Simulation summary

| crystal | space group | system | method | remark | result |
|---|---|---|---|---|---|
| BiCs₂O₁₀SbSr₄ | C2/m, #12 | - | evGW0@r²SCAN | - | calculated E_g 3.77 eV |
| Al₃LaO₁₂Sr₃Ta | Amm2, #38 | neutral Sr vacancy (site 1 of 2), 40-atom cell | r²SCAN | - | average displacement of first-nearest-neighbor atoms away from the defect site 0.067 Å; maximum atomic displacement in the host lattice 0.084 Å |
| Mo₁₂NbTa | R-3, #148 | - | r²SCAN+SOC | doubtful: it includes the strain energy of another functional's geometry | ΔE_mix vs. R-3 NbMo₆ and R-3 TaMo₆ -0.260 meV/atom |
| Rb2NaHoF6 | I4/m | Cs substituting for Rb, 1 in 6 | HSE06 | - | calculated largest E_g near the Fermi energy 7.515 eV; calculated energy separation between the highest filled and lowest empty states 7.515 eV; total spin moment per cell 12 μB; largest local magnetic moment (spin contribution) 3.934 μB |
| Ca₃CoO₆Sc | R-3c, #167 | Co-site Mg, 1 in 4 | r²SCAN | doubtful | calculated largest E_g near the Fermi energy 1.656 eV |
| CoNiRh₈ | P2/m, #10 | - | HSE06 | doubtful | formation energy per atom -0.07 eV atom⁻¹ |
| B₃NbSc | Cmcm, #63 | (0 0 1) facet, 10.9 Å film | r²SCAN+D3(BJ) | - | density of electronic states g(E) within roughly 0.2 eV on either side of the Fermi level 0.372 states/eV per atom |
| In4AlAs3Sb2 | R3m | Bi substituting for Sb (next to 4 In), 1 in 8 | HSE06 | - | energy of substitution 0.49 eV |
| Hg₂S₂Se₅Te₃Zn₈ | C2, #5 | - | GGA-PBEsol | - | formation energy per atom -0.50 eV atom⁻¹ |
| AgCuIn₂Se₈Sn₂ | Imm2, #44 | - | PET-OMAD-S (machine-learned potential) | - | volume per atom 24.6 Å³ per atom |
| Be₆NiZn | R-3m, #166 | (11-20) facet, 9.2 Å film | GGA-PBEsol | - | WF 5.07 eV |
| Rh₆ScZr | P4/mmm, #123 | - | r²SCAN | - | a-axis length 5.532 Å; lattice parameter c 3.916 Å |